Crystal	Case	Theory	Isotropic ¹⁷O hyperfine coupling a [MHz]	Axial ¹⁷O hyperfine coupling b (A∥ = a + 2b) [MHz]	Quadrupole coupling eQVzz/h of ¹⁷O [MHz]	Field-gradient asymmetry η	Net spin on the atom (in its Voronoi cell) [electrons]	Net s spin on the atom (in its PAW sphere) [electrons]
corundum (alumina)	substitutional gallium impurity at the aluminum site neighboring an oxygen self-interstitial, charge +1, spin 1/2, about C1 symmetry, nucleus: O with 1 O at 1.32 Å and 2 Al at 1.88 to 2.03 Å, 1.32 Å from the atom with the most spin	DFT-HSE06	-25.9	-52.6	-14.6	0.58	0.270	0.005
monoclinic hafnium oxide	substitutional osmium impurity at the hafnium site, charge +2, spin 1, about C1 symmetry, nucleus: O with 1 Os at 2.01 Å and 3 Hf at 2.19 to 2.32 Å, 2.01 Å from the atom with the most spin	DFT-HSE06	-3.39	-4.14	-5.92	0.21	0.065	0.001